Relaxed structures from a DFT study of Si on Ga's site next to Zn on Ga's site in Ga2O3 (C2/m)

They can include metastable forms and reference structures, such as a clean host or a free molecule. Learned potentials proposed many of the starting structures, and made any amorphous part.

A periodic cell (Ga66O102SiZn, charge +1, net moment 1 μB), relaxed in HSE06:
170
Lattice="-3.3664 -4.563 -11.2802 -1.3865 -12.168 5.6401 -10.8923 6.084 -5.6401" pbc="T T T"
Ga -13.56 1.521 -15.256
Ga -13.557 -1.518 -15.246
O -13.098 -4.558 -13.479
O -13.096 -1.526 -13.466
O -13.093 1.525 -13.483
Ga -10.212 -3.047 -12.925
Ga -10.201 -0.012 -12.946
O -9.217 -4.561 -12.647
O -9.216 -1.529 -12.648
Ga -13.434 -6.094 -12.342
Ga -13.44 -3.047 -12.305
Ga -13.428 0.006 -12.323
O -11.553 -6.09 -11.683
O -5.416 -4.571 -11.626
O -11.541 -3.045 -11.583
O -11.545 -0.003 -11.642
O -13.613 -7.614 -10.936
O -7.474 -6.088 -10.903
O -13.592 -4.538 -10.903
O -7.457 -3.038 -10.921
O -13.585 -1.538 -10.885
Ga -11.706 -10.649 -10.244
Ga -11.725 -7.592 -10.247
Ga -5.579 -6.08 -10.223
Ga -11.705 -4.588 -10.232
Ga -5.57 -3.043 -10.229
Ga -11.705 -1.514 -10.227
Ga -11.712 1.52 -10.232
O -9.814 -7.613 -9.871
O -3.657 -6.085 -9.903
O -9.8 -4.549 -9.906
O -9.803 -1.529 -9.903
O -9.793 1.515 -9.924
Ga -8.812 -9.129 -9.624
Ga -8.833 -6.083 -9.624
Ga -8.796 -3.041 -9.624
Ga -8.811 -0.009 -9.632
O -12.053 -12.165 -9.079
O -12.031 -9.117 -9.07
O -5.919 -7.598 -9.061
O -12.051 -6.086 -9.144
O -5.921 -4.565 -9.065
O -5.905 -1.516 -9.081
O -12.041 -0.005 -9.074
O -12.006 3.047 -9.077
O -12.001 -3.03 -8.904
O -8.348 -12.165 -7.856
O -8.321 -3.027 -7.851
O -8.394 -9.103 -7.834
O -8.458 -6.072 -7.824
O -8.406 -0.022 -7.842
Ga -5.446 -10.645 -7.293
Ga -11.654 -9.171 -7.297
Ga -5.42 -7.601 -7.299
Zn -11.697 -5.966 -7.305
Ga -5.455 -4.564 -7.294
Si -11.568 -3.019 -7.312
Ga -5.443 -1.516 -7.306
Ga -11.616 -0.024 -7.3
Ga -11.591 3.024 -7.289
O -10.693 -1.638 -7.056
O -4.458 -12.168 -7.031
O -10.61 -10.65 -7.01
O -4.455 -9.127 -7.001
O -4.448 -6.077 -7.003
O -10.645 -4.324 -7.024
O -4.472 -3.044 -7.01
O -10.619 1.486 -7.002
O -10.596 4.544 -7.018
O -10.632 -7.624 -6.835
Ga -8.681 -13.69 -6.695
Ga -8.688 -10.649 -6.691
Ga -8.608 -7.595 -6.652
Ga -8.706 -4.527 -6.686
Ga -2.573 -3.042 -6.685
Ga -8.663 -1.533 -6.679
Ga -8.702 1.512 -6.685
O -12.814 -3.011 -6.213
O -6.791 -13.686 -6.024
O -6.798 -10.643 -6.008
O -12.963 -9.133 -6.001
O -6.771 -7.59 -6.005
O -6.806 -4.562 -6.006
O -6.787 -1.513 -6.007
O -6.81 1.517 -6.01
O -13.016 -6.082 -5.916
O -8.85 -12.168 -5.283
O -8.824 -9.124 -5.273
O -8.846 -6.062 -5.288
O -2.707 -4.57 -5.267
O -8.849 -3.026 -5.28
O -2.745 -1.545 -5.266
O -8.865 -0.02 -5.289
O -8.854 3.033 -5.276
Ga -6.954 -12.17 -4.603
Ga -6.949 -9.135 -4.576
Ga -13.146 -7.601 -4.607
Ga -6.95 -6.066 -4.586
Ga -6.956 -3.04 -4.592
Ga -6.955 0.006 -4.597
Ga -6.964 3.04 -4.59
O -11.137 -7.617 -4.478
O -5.045 -15.213 -4.27
O -5.042 -12.17 -4.284
O -5.045 -9.128 -4.27
O -5.044 -6.075 -4.272
O -11.186 -4.574 -4.301
O -5.052 -3.047 -4.259
O -11.177 -1.507 -4.301
O -5.041 0.016 -4.27
O -11.184 1.528 -4.258
Ga -4.054 -13.69 -3.984
Ga -4.057 -10.653 -3.984
Ga -10.179 -9.147 -3.996
Ga -4.069 -7.6 -3.984
Ga -10.187 -6.08 -4.001
Ga -4.052 -4.559 -3.974
Ga -10.215 -3.043 -3.997
Ga -4.079 -1.518 -3.969
Ga -10.191 0.01 -3.971
O -7.301 -10.655 -3.43
O -7.297 -7.598 -3.442
O -7.305 -4.557 -3.431
O -7.287 -1.516 -3.446
O -7.307 1.519 -3.426
O -3.607 -13.693 -2.204
O -3.61 -10.653 -2.21
O -9.77 -9.129 -2.217
O -3.617 -7.59 -2.212
O -9.771 -6.104 -2.224
O -3.587 -4.558 -2.2
O -9.753 -3.053 -2.226
O -3.608 -1.521 -2.197
O -3.585 1.523 -2.212
Ga -6.835 -10.646 -1.655
Ga -6.839 -7.603 -1.664
Ga -6.841 -4.561 -1.656
Ga -6.83 -1.522 -1.674
O -5.845 -12.163 -1.361
O -5.851 -9.122 -1.375
O -5.852 -6.082 -1.366
O -11.997 -4.567 -1.379
O -5.852 -3.044 -1.355
Ga -3.926 -9.123 -1.076
Ga -10.084 -4.568 -1.055
Ga -3.933 -12.169 -1.047
Ga -10.077 -7.612 -1.038
Ga -3.94 -6.078 -1.05
Ga -3.938 -3.039 -1.038
Ga -3.936 0.004 -1.046
O -8.19 -7.608 -0.373
O -2.044 -6.086 -0.356
O -8.192 -4.571 -0.367
O -2.045 -3.043 -0.355
O -4.077 -10.582 0.367
O -4.059 -7.63 0.356
O -10.237 -6.085 0.361
O -4.096 -4.567 0.37
Ga -2.192 -7.569 1.048
Ga -2.214 -10.712 1.073
Ga -2.206 -4.548 1.055
O -6.437 -9.12 1.365
O -6.422 -6.092 1.363
Ga -5.429 -7.611 1.644
Ga -5.437 -10.633 1.654
O -2.482 -9.13 2.147
O -2.536 -12.202 2.249
O -2.547 -6.071 2.213
Ga -2.083 -12.183 4.018
Ga -2.081 -9.127 3.956

A periodic cell (Ga66O102SiZn), relaxed in HSE06:
170
Lattice="-3.3664 -4.563 -11.2802 -1.3865 -12.168 5.6401 -10.8923 6.084 -5.6401" pbc="T T T"
Ga -13.567 1.522 -15.265
O -13.098 -4.573 -13.475
O -13.102 -1.515 -13.497
O -13.103 1.523 -13.49
Ga -10.197 -3.032 -12.949
Ga -10.205 0.018 -12.935
O -9.216 -1.506 -12.653
O -9.221 -4.562 -12.649
Ga -13.451 -6.079 -12.306
Ga -13.424 -3.037 -12.337
Ga -13.436 -0.002 -12.328
O -5.41 -4.561 -11.666
O -11.55 -3.044 -11.679
O -11.546 -6.086 -11.577
O -11.55 0.009 -11.642
O -13.595 -7.591 -10.883
O -7.461 -6.085 -10.92
O -13.597 -4.599 -10.9
O -7.475 -3.047 -10.913
O -13.606 -1.512 -10.935
Ga -11.712 -10.651 -10.239
Ga -11.71 -7.612 -10.226
Ga -5.568 -6.089 -10.242
Ga -11.711 -4.536 -10.22
Ga -5.588 -3.044 -10.235
Ga -11.718 -1.539 -10.21
Ga -11.713 1.5 -10.223
O -9.807 -7.599 -9.897
O -3.655 -6.084 -9.924
O -9.8 -4.581 -9.904
O -9.792 -1.521 -9.914
O -9.796 1.518 -9.906
Ga -8.814 -9.123 -9.627
Ga -8.797 -6.088 -9.618
Ga -8.827 -3.05 -9.612
Ga -8.81 -0.005 -9.607
O -12.038 -12.165 -9.076
O -12.049 -9.12 -9.077
O -5.901 -7.609 -9.076
O -5.908 -4.568 -9.083
O -12.071 -3.053 -9.138
O -5.925 -1.526 -9.07
O -12.051 -0.006 -9.065
O -12.046 3.033 -9.074
O -12.003 -6.097 -8.9
O -8.373 -12.154 -7.837
O -8.407 -9.101 -7.837
O -8.317 -6.103 -7.847
O -8.385 -3.083 -7.833
O -8.318 0.001 -7.843
Ga -5.457 -13.684 -7.268
Ga -5.451 -10.646 -7.299
Ga -11.617 -9.1 -7.305
Ga -5.433 -7.608 -7.303
Si -11.567 -6.096 -7.308
Ga -5.46 -4.567 -7.303
Zn -11.607 -3.085 -7.286
Ga -5.47 -1.524 -7.294
Ga -11.569 -0.035 -7.285
Ga -11.586 3.029 -7.297
O -10.695 -7.484 -7.056
O -4.47 -12.165 -6.984
O -10.62 -10.61 -7.005
O -4.45 -9.132 -7.009
O -4.458 -6.08 -7.018
O -10.637 -4.802 -7.018
O -4.474 -3.044 -7.008
O -10.562 -1.5 -6.969
O -10.597 1.515 -7.011
O -10.605 4.563 -7.032
Ga -8.696 -13.685 -6.687
Ga -8.7 -10.637 -6.68
Ga -8.663 -7.59 -6.675
Ga -8.702 -4.593 -6.678
Ga -2.559 -3.048 -6.689
Ga -8.711 -1.529 -6.69
Ga -8.685 1.513 -6.684
O -12.816 -6.115 -6.21
O -6.813 -13.686 -5.99
O -6.807 -10.632 -6.009
O -12.938 -9.118 -6.002
O -6.78 -7.611 -6.004
O -6.797 -4.576 -6
O -6.816 -1.538 -5.998
O -6.793 1.526 -6.005
O -8.857 -12.154 -5.272
O -8.864 -9.099 -5.288
O -8.843 -6.106 -5.271
O -2.709 -4.552 -5.277
O -8.861 -3.082 -5.271
O -2.677 -1.496 -5.283
O -8.839 0.012 -5.257
O -8.847 3.051 -5.281
Ga -6.976 -12.165 -4.584
Ga -6.948 -9.121 -4.598
Ga -13.084 -7.637 -4.597
Ga -6.942 -6.085 -4.586
Ga -6.965 -3.045 -4.593
Ga -6.967 -0.005 -4.585
Ga -6.952 3.041 -4.6
O -5.056 -15.214 -4.281
O -5.062 -12.166 -4.267
O -5.035 -9.122 -4.276
O -11.176 -7.612 -4.303
O -5.032 -6.085 -4.27
O -11.187 -4.553 -4.27
O -5.039 -3.035 -4.275
O -5.05 -0.009 -4.274
O -11.18 1.519 -4.266
O -11.195 -1.518 -4.23
Ga -4.082 -13.691 -3.983
Ga -4.063 -10.646 -3.983
Ga -10.194 -9.132 -3.975
Ga -4.038 -7.606 -3.979
Ga -10.208 -6.08 -3.988
Ga -4.055 -4.559 -3.979
Ga -10.197 -3.033 -3.971
Ga -4.045 -1.518 -3.991
Ga -10.194 -0.003 -3.975
Ga -10.193 3.042 -3.989
O -7.296 -10.635 -3.438
O -7.282 -7.607 -3.433
O -7.287 -4.566 -3.432
O -7.306 -1.528 -3.419
O -7.286 1.526 -3.441
O -3.626 -13.703 -2.212
O -3.621 -10.648 -2.208
O -9.736 -9.126 -2.206
O -3.601 -7.602 -2.201
O -9.748 -6.085 -2.213
O -3.608 -4.557 -2.202
O -9.739 -3.036 -2.186
O -3.592 -1.517 -2.213
O -3.606 1.521 -2.209
Ga -6.835 -10.645 -1.66
Ga -6.822 -7.61 -1.656
Ga -6.835 -4.561 -1.657
Ga -6.85 -1.517 -1.639
O -5.861 -12.176 -1.373
O -5.836 -9.131 -1.36
O -5.849 -6.08 -1.367
O -11.991 -4.562 -1.37
O -5.856 -3.035 -1.359
Ga -3.934 -12.171 -1.073
Ga -3.91 -9.124 -1.044
Ga -10.074 -7.608 -1.05
Ga -3.932 -6.084 -1.042
Ga -10.074 -4.567 -1.048
Ga -3.935 -3.039 -1.049
Ga -3.939 0.001 -1.049
O -8.179 -7.602 -0.368
O -2.046 -6.077 -0.359
O -8.186 -4.561 -0.363
O -2.043 -3.041 -0.366
O -2.105 -9.132 -0.271
O -4.079 -10.716 0.366
O -4.117 -7.582 0.37
O -10.236 -6.079 0.362
O -4.101 -4.551 0.368
Ga -2.217 -7.609 1.046
Ga -2.203 -4.57 1.043
Ga -2.21 -10.576 1.071
O -6.42 -9.132 1.367
O -6.438 -6.078 1.375
Ga -5.44 -10.659 1.65
Ga -5.449 -7.601 1.664
O -2.487 -12.163 2.146
O -2.553 -6.08 2.211
O -2.585 -9.108 2.258
Ga -2.085 -12.167 3.954

A periodic cell (Ga66O102SiZn, charge +1, net moment 1 μB), relaxed in DD-r2SCAN (26.5% exact exchange):
170
Lattice="-3.3153 -4.5262 -11.2031 -1.3831 -12.0698 5.6015 -10.7797 6.0349 -5.6015" pbc="T T T"
Ga -13.398 1.51 -15.15
Ga -13.396 -1.505 -15.142
O -12.941 -4.52 -13.387
O -12.94 -1.512 -13.375
O -12.931 1.517 -13.389
Ga -10.087 -0.017 -12.858
Ga -10.098 -3.025 -12.838
O -9.104 -4.526 -12.562
O -9.104 -1.52 -12.564
Ga -13.285 -6.043 -12.257
Ga -13.289 -3.021 -12.222
Ga -13.275 0.008 -12.237
O -11.419 -6.04 -11.601
O -11.411 -0.003 -11.558
O -5.343 -4.533 -11.541
O -11.408 -3.02 -11.501
O -13.47 -7.552 -10.868
O -7.387 -6.039 -10.832
O -13.447 -4.499 -10.834
O -7.37 -3.013 -10.85
O -13.439 -1.524 -10.814
Ga -11.58 -10.567 -10.183
Ga -11.6 -7.531 -10.185
Ga -5.509 -6.03 -10.153
Ga -11.578 -4.549 -10.167
Ga -5.501 -3.018 -10.16
Ga -11.577 -1.501 -10.156
Ga -11.583 1.509 -10.158
O -9.685 1.506 -9.852
O -9.71 -7.552 -9.79
O -3.607 -6.034 -9.827
O -9.692 -4.512 -9.835
O -9.694 -1.515 -9.831
Ga -8.707 -9.056 -9.559
Ga -8.728 -6.033 -9.559
Ga -8.69 -3.015 -9.557
Ga -8.706 -0.005 -9.564
O -11.937 -6.036 -9.09
O -11.93 -12.068 -9.018
O -11.922 -9.048 -9.023
O -5.855 -7.535 -8.997
O -5.858 -4.527 -9.002
O -5.842 -1.503 -9.019
O -11.918 -0.005 -9.01
O -11.895 3.019 -9.01
O -11.878 -3.004 -8.844
O -8.249 -12.065 -7.803
O -8.286 -9.031 -7.784
O -8.349 -6.024 -7.774
O -8.224 -3.004 -7.796
O -8.304 -0.021 -7.788
Ga -11.562 -9.119 -7.266
Ga -5.352 -7.537 -7.25
Zn -11.601 -5.901 -7.266
Si -11.446 -2.993 -7.261
Ga -5.384 -1.503 -7.256
Ga -5.389 -10.557 -7.243
Ga -5.396 -4.527 -7.244
Ga -11.495 -0.02 -7.249
Ga -11.475 3.001 -7.239
O -4.403 -12.067 -6.984
O -10.5 -10.564 -6.97
O -4.397 -9.054 -6.956
O -4.387 -6.024 -6.957
O -10.53 -4.292 -6.979
O -4.415 -3.019 -6.964
O -10.574 -1.621 -7.008
O -10.502 1.478 -6.956
O -10.485 4.509 -6.968
O -10.513 -7.566 -6.878
Ga -8.585 -13.579 -6.648
Ga -8.596 -10.561 -6.644
Ga -8.495 -7.534 -6.611
Ga -8.613 -4.494 -6.639
Ga -2.535 -3.014 -6.633
Ga -8.571 -1.52 -6.633
Ga -8.604 1.502 -6.64
O -12.681 -2.985 -6.162
O -6.714 -13.573 -5.978
O -6.723 -10.554 -5.962
O -12.822 -9.056 -5.955
O -6.685 -7.528 -5.959
O -6.73 -4.527 -5.961
O -6.71 -1.502 -5.963
O -6.73 1.503 -5.964
O -12.875 -6.033 -5.87
O -8.761 -12.066 -5.252
O -8.764 -6.022 -5.261
O -8.774 -0.021 -5.257
O -8.743 -9.04 -5.247
O -2.673 -4.532 -5.235
O -8.758 -3.003 -5.248
O -2.706 -1.531 -5.233
O -8.762 3.008 -5.243
Ga -6.882 -12.071 -4.572
Ga -12.998 -7.537 -4.563
Ga -6.88 -6.017 -4.556
Ga -6.883 -3.015 -4.563
Ga -6.882 0.005 -4.567
Ga -6.891 3.014 -4.56
Ga -6.879 -9.062 -4.546
O -11.04 -7.553 -4.408
O -4.989 -12.071 -4.25
O -11.075 -4.536 -4.267
O -11.065 -1.495 -4.269
O -4.991 -15.09 -4.236
O -4.992 -9.056 -4.236
O -4.991 -6.025 -4.239
O -4.998 -3.022 -4.228
O -4.986 0.014 -4.239
O -11.072 1.516 -4.225
Ga -4.002 -13.579 -3.955
Ga -4.006 -10.567 -3.955
Ga -10.081 -9.061 -3.965
Ga -4.019 -7.539 -3.957
Ga -10.09 -6.038 -3.97
Ga -10.104 -3.019 -3.968
Ga -4.001 -4.522 -3.946
Ga -4.024 -1.507 -3.941
Ga -10.081 0.01 -3.944
O -7.236 -10.569 -3.407
O -7.23 -7.537 -3.419
O -7.239 -4.52 -3.409
O -7.219 -1.504 -3.423
O -7.239 1.505 -3.403
O -3.557 -13.582 -2.188
O -3.559 -10.568 -2.194
O -9.66 -9.056 -2.2
O -3.57 -7.529 -2.198
O -9.661 -6.051 -2.207
O -3.542 -4.522 -2.184
O -9.648 -3.026 -2.21
O -3.562 -1.509 -2.181
O -3.539 1.512 -2.196
Ga -6.776 -7.542 -1.655
Ga -6.765 -1.511 -1.664
Ga -6.772 -10.56 -1.645
Ga -6.778 -4.525 -1.648
O -5.783 -12.065 -1.355
O -5.791 -9.049 -1.37
O -5.792 -6.033 -1.361
O -11.879 -4.529 -1.372
O -5.792 -3.021 -1.346
Ga -3.885 -9.05 -1.068
Ga -3.891 -12.073 -1.035
Ga -9.979 -7.55 -1.034
Ga -3.898 -6.03 -1.042
Ga -9.985 -4.531 -1.049
Ga -3.896 -3.014 -1.03
Ga -3.894 0.004 -1.038
O -8.108 -7.547 -0.367
O -2.021 -6.035 -0.35
O -8.11 -4.532 -0.364
O -2.023 -3.017 -0.347
O -4.024 -7.568 0.35
O -4.041 -10.497 0.361
O -10.145 -6.038 0.353
O -4.06 -4.53 0.363
Ga -2.174 -7.508 1.04
Ga -2.188 -4.511 1.048
Ga -2.195 -10.622 1.068
O -6.379 -9.047 1.358
O -6.367 -6.042 1.355
Ga -5.383 -10.548 1.643
Ga -5.376 -7.55 1.632
O -2.472 -9.053 2.135
O -2.535 -12.097 2.237
O -2.534 -6.021 2.198
Ga -2.073 -9.052 3.929
Ga -2.075 -12.083 3.991

A periodic cell (Ga66O102SiZn), relaxed in DD-r2SCAN (26.5% exact exchange):
170
Lattice="-3.3153 -4.5262 -11.2031 -1.3831 -12.0698 5.6015 -10.7797 6.0349 -5.6015" pbc="T T T"
Ga -13.407 1.508 -15.16
O -12.943 -4.537 -13.384
O -12.946 -1.504 -13.404
O -12.948 1.51 -13.398
Ga -10.083 -3.009 -12.859
Ga -10.091 0.015 -12.846
O -9.11 -4.527 -12.564
O -9.105 -1.496 -12.568
Ga -13.3 -6.032 -12.222
Ga -13.275 -3.014 -12.25
Ga -13.286 -0.003 -12.243
O -5.336 -4.525 -11.581
O -11.418 -3.021 -11.593
O -11.418 0.007 -11.558
O -11.415 -6.038 -11.495
O -13.461 -1.501 -10.863
O -13.45 -7.531 -10.812
O -7.374 -6.037 -10.849
O -13.452 -4.563 -10.829
O -7.388 -3.024 -10.842
Ga -11.584 -10.566 -10.168
Ga -11.583 -7.551 -10.156
Ga -5.499 -6.041 -10.171
Ga -5.518 -3.021 -10.165
Ga -11.586 1.488 -10.153
Ga -11.584 -4.501 -10.149
Ga -11.591 -1.526 -10.141
O -3.606 -6.036 -9.852
O -9.698 -7.538 -9.825
O -9.693 -4.544 -9.832
O -9.685 -1.509 -9.844
O -9.688 1.505 -9.834
Ga -8.709 -9.05 -9.56
Ga -8.691 -6.039 -9.55
Ga -8.722 -3.025 -9.546
Ga -8.705 -0.005 -9.54
O -11.951 -3.029 -9.074
O -11.916 -12.068 -9.012
O -11.925 -9.048 -9.013
O -5.838 -7.549 -9.013
O -5.845 -4.533 -9.019
O -5.86 -1.515 -9.008
O -11.931 -0.006 -9.003
O -11.924 3.009 -9.011
O -11.88 -6.049 -8.838
O -8.271 -12.057 -7.783
O -8.306 -9.028 -7.783
O -8.219 -6.053 -7.792
O -8.282 -3.057 -7.78
O -8.216 0 -7.79
Ga -11.496 -9.029 -7.254
Ga -5.374 -7.548 -7.252
Si -11.446 -6.046 -7.256
Ga -5.4 -4.531 -7.252
Ga -5.397 -13.575 -7.22
Ga -5.392 -10.561 -7.249
Zn -11.488 -3.058 -7.236
Ga -5.41 -1.513 -7.245
Ga -11.454 -0.036 -7.236
Ga -11.468 3.004 -7.246
O -10.504 -10.527 -6.958
O -4.394 -9.06 -6.963
O -10.577 -7.425 -7.007
O -4.402 -6.032 -6.972
O -10.52 -4.759 -6.971
O -4.417 -3.02 -6.962
O -10.482 1.502 -6.965
O -10.49 4.526 -6.985
O -4.412 -12.069 -6.939
O -10.446 -1.487 -6.926
Ga -8.599 -13.576 -6.641
Ga -8.604 -10.553 -6.634
Ga -8.572 -7.53 -6.628
Ga -8.606 -4.554 -6.631
Ga -2.521 -3.025 -6.642
Ga -8.612 -1.517 -6.643
Ga -8.59 1.499 -6.637
O -12.682 -6.065 -6.157
O -6.729 -10.547 -5.964
O -12.802 -9.046 -5.957
O -6.704 -7.551 -5.959
O -6.72 -4.539 -5.955
O -6.738 -1.526 -5.952
O -6.715 1.513 -5.959
O -6.735 -13.577 -5.946
O -8.774 -9.026 -5.255
O -2.645 -1.485 -5.25
O -8.766 -12.057 -5.239
O -8.752 -6.058 -5.237
O -2.676 -4.516 -5.244
O -8.77 -3.058 -5.238
O -8.747 0.011 -5.224
O -8.756 3.025 -5.247
Ga -6.903 -12.067 -4.553
Ga -6.877 -9.048 -4.567
Ga -12.953 -7.575 -4.566
Ga -6.871 -6.038 -4.555
Ga -6.891 -3.022 -4.561
Ga -6.893 -0.006 -4.554
Ga -6.879 3.015 -4.568
O -11.064 -7.551 -4.269
O -5.003 -15.093 -4.248
O -5.008 -12.068 -4.235
O -4.983 -9.048 -4.244
O -4.979 -6.038 -4.238
O -11.074 -4.519 -4.238
O -4.986 -3.013 -4.243
O -11.083 -1.507 -4.199
O -4.996 -0.01 -4.242
O -11.069 1.506 -4.234
Ga -4.032 -13.581 -3.955
Ga -4.013 -10.56 -3.955
Ga -3.987 -7.546 -3.951
Ga -10.097 -6.032 -3.958
Ga -4.005 -4.524 -3.951
Ga -3.995 -1.507 -3.963
Ga -10.085 3.016 -3.96
Ga -10.085 -9.059 -3.946
Ga -10.089 -3.01 -3.944
Ga -10.085 -0.004 -3.947
O -7.229 -10.549 -3.413
O -7.216 -7.547 -3.408
O -7.22 -4.53 -3.408
O -7.238 -1.518 -3.395
O -7.218 1.513 -3.415
O -3.578 -13.593 -2.197
O -3.575 -10.564 -2.193
O -9.632 -9.053 -2.19
O -3.555 -7.541 -2.186
O -9.642 -6.037 -2.196
O -3.561 -4.522 -2.188
O -9.634 -3.013 -2.172
O -3.545 -1.506 -2.198
O -3.559 1.507 -2.194
Ga -6.772 -10.56 -1.649
Ga -6.759 -7.549 -1.644
Ga -6.772 -4.526 -1.645
Ga -6.788 -1.506 -1.627
O -5.801 -12.079 -1.366
O -5.776 -9.059 -1.353
O -5.789 -6.032 -1.359
O -11.872 -4.527 -1.362
O -5.797 -3.012 -1.351
Ga -3.894 -12.073 -1.064
Ga -3.868 -9.051 -1.038
Ga -9.975 -7.547 -1.041
Ga -3.891 -6.036 -1.034
Ga -9.975 -4.531 -1.038
Ga -3.894 -3.015 -1.041
Ga -3.898 0 -1.041
O -8.098 -7.542 -0.361
O -2.024 -6.029 -0.353
O -8.105 -4.525 -0.356
O -2.02 -3.018 -0.359
O -2.08 -9.059 -0.267
O -4.043 -10.631 0.359
O -4.081 -7.522 0.364
O -10.142 -6.031 0.357
O -4.065 -4.516 0.362
Ga -2.199 -7.55 1.038
Ga -2.185 -4.534 1.036
Ga -2.19 -10.495 1.06
O -6.363 -9.059 1.361
O -6.381 -6.03 1.369
Ga -5.385 -10.573 1.639
Ga -5.395 -7.541 1.654
O -2.474 -12.066 2.134
O -2.57 -9.037 2.241
O -2.541 -6.032 2.196
Ga -2.077 -12.07 3.927

A periodic cell (Ga66O102SiZn, charge +1, net moment 1 μB), relaxed in r2SCAN:
170
Lattice="-3.3555 -4.5596 -11.2827 -1.3864 -12.1589 5.6413 -10.8701 6.0794 -5.6413" pbc="T T T"
Ga -13.525 1.521 -15.257
Ga -13.521 -1.516 -15.246
O -13.053 -4.552 -13.478
O -13.05 -1.524 -13.469
O -13.05 1.523 -13.486
Ga -10.183 -0.003 -12.951
Ga -10.194 -3.041 -12.931
O -9.194 -4.556 -12.653
O -9.194 -1.523 -12.656
Ga -13.405 -6.086 -12.339
Ga -13.412 -3.041 -12.309
Ga -13.4 0.006 -12.326
O -11.523 -6.083 -11.671
O -5.397 -4.567 -11.627
O -11.514 -3.042 -11.579
O -11.516 -0.001 -11.638
O -13.585 -7.604 -10.939
O -7.456 -6.082 -10.916
O -13.567 -4.536 -10.907
O -7.443 -3.037 -10.93
O -13.56 -1.536 -10.893
Ga -11.682 -10.64 -10.241
Ga -11.697 -7.591 -10.246
Ga -5.564 -6.075 -10.227
Ga -11.681 -4.579 -10.229
Ga -5.557 -3.039 -10.234
Ga -11.681 -1.513 -10.228
Ga -11.685 1.52 -10.238
O -9.789 -7.606 -9.87
O -3.647 -6.08 -9.905
O -9.78 -4.548 -9.901
O -9.783 -1.53 -9.9
O -9.773 1.514 -9.918
Ga -8.783 -9.124 -9.625
Ga -8.801 -6.077 -9.626
Ga -8.77 -3.039 -9.623
Ga -8.786 -0.01 -9.631
O -12.044 -12.156 -9.081
O -12.025 -9.111 -9.072
O -5.922 -7.591 -9.067
O -12.049 -6.08 -9.135
O -5.921 -4.56 -9.07
O -5.908 -1.515 -9.083
O -12.03 -0.005 -9.076
O -12.006 3.043 -9.079
O -11.988 -3.031 -8.906
O -8.31 -12.159 -7.86
O -8.287 -3.025 -7.852
O -8.34 -9.105 -7.842
O -8.404 -6.061 -7.832
O -8.373 -0.022 -7.843
Ga -5.441 -10.636 -7.298
Ga -11.605 -9.135 -7.299
Ga -5.425 -7.595 -7.302
Zn -11.631 -6.006 -7.304
Ga -5.446 -4.56 -7.3
Si -11.547 -3.028 -7.314
Ga -5.434 -1.514 -7.309
Ga -11.592 -0.026 -7.305
Ga -11.572 3.021 -7.296
O -10.669 -1.644 -7.06
O -4.446 -12.158 -7.036
O -10.583 -10.637 -7.019
O -4.447 -9.118 -7.008
O -4.439 -6.075 -7.01
O -10.621 -4.335 -7.034
O -4.456 -3.041 -7.016
O -10.593 1.486 -7.009
O -10.571 4.542 -7.032
O -10.592 -7.609 -6.87
Ga -8.663 -13.68 -6.698
Ga -8.669 -10.643 -6.696
Ga -8.621 -7.591 -6.671
Ga -8.686 -4.525 -6.688
Ga -2.556 -3.039 -6.689
Ga -8.647 -1.532 -6.681
Ga -8.681 1.51 -6.684
O -12.787 -3.018 -6.202
O -6.774 -13.677 -6.019
O -6.782 -10.636 -6.003
O -12.924 -9.121 -5.998
O -6.769 -7.585 -6.003
O -6.788 -4.556 -6.002
O -6.769 -1.512 -6.002
O -6.791 1.514 -6.004
O -12.97 -6.077 -5.924
O -8.836 -12.161 -5.291
O -8.819 -9.119 -5.282
O -8.839 -6.052 -5.296
O -2.703 -4.566 -5.277
O -8.834 -3.022 -5.286
O -2.738 -1.54 -5.277
O -8.85 -0.02 -5.295
O -8.839 3.032 -5.281
Ga -6.944 -12.16 -4.604
Ga -6.943 -9.124 -4.584
Ga -13.12 -7.595 -4.609
Ga -6.943 -6.064 -4.595
Ga -6.943 -3.037 -4.593
Ga -6.941 0.005 -4.597
Ga -6.949 3.037 -4.59
O -11.131 -7.609 -4.398
O -5.036 -15.2 -4.267
O -5.036 -12.16 -4.281
O -5.042 -9.119 -4.269
O -5.039 -6.07 -4.271
O -11.162 -4.566 -4.293
O -5.043 -3.044 -4.256
O -11.156 -1.505 -4.296
O -5.031 0.015 -4.267
O -11.164 1.527 -4.254
Ga -4.042 -13.678 -3.981
Ga -4.051 -10.643 -3.983
Ga -10.151 -9.143 -3.986
Ga -4.06 -7.594 -3.983
Ga -10.158 -6.069 -3.99
Ga -4.039 -4.557 -3.975
Ga -10.185 -3.036 -3.989
Ga -4.063 -1.517 -3.971
Ga -10.165 0.012 -3.967
O -7.307 -10.645 -3.433
O -7.306 -7.591 -3.444
O -7.309 -4.554 -3.434
O -7.291 -1.514 -3.444
O -7.31 1.518 -3.427
O -3.581 -13.681 -2.206
O -3.589 -10.642 -2.213
O -9.726 -9.125 -2.21
O -3.591 -7.585 -2.215
O -9.725 -6.094 -2.217
O -3.564 -4.556 -2.203
O -9.714 -3.047 -2.22
O -3.583 -1.52 -2.2
O -3.561 1.521 -2.214
Ga -6.827 -10.638 -1.66
Ga -6.834 -7.596 -1.669
Ga -6.834 -4.557 -1.662
Ga -6.823 -1.519 -1.674
O -5.83 -12.153 -1.369
O -5.84 -9.113 -1.382
O -5.839 -6.077 -1.374
O -11.97 -4.562 -1.386
O -5.84 -3.041 -1.359
Ga -3.917 -12.157 -1.051
Ga -3.92 -9.116 -1.079
Ga -3.93 -6.074 -1.053
Ga -10.063 -4.562 -1.051
Ga -10.055 -7.606 -1.036
Ga -3.928 -3.037 -1.043
Ga -3.926 0.004 -1.05
O -8.171 -7.601 -0.365
O -2.035 -6.082 -0.352
O -8.172 -4.564 -0.36
O -2.038 -3.04 -0.352
O -4.055 -7.625 0.347
O -4.071 -10.578 0.356
O -10.222 -6.078 0.357
O -4.09 -4.564 0.359
Ga -2.189 -7.565 1.048
Ga -2.204 -10.695 1.059
Ga -2.203 -4.545 1.054
O -6.426 -9.115 1.369
O -6.412 -6.088 1.366
Ga -5.415 -7.606 1.645
Ga -5.42 -10.626 1.654
O -2.495 -9.122 2.146
O -2.553 -12.185 2.241
O -2.56 -6.066 2.211
Ga -2.086 -12.171 4.009
Ga -2.085 -9.12 3.953
